Simulation summary

| Compound | Symmetry | Method | Density of states within about 0.2 eV of the Fermi energy [states/eV per atom] |
|---|---|---|---|
| trigonal CoCu2In3 | P-3m1, No. 164 | MS1 | 0.362 |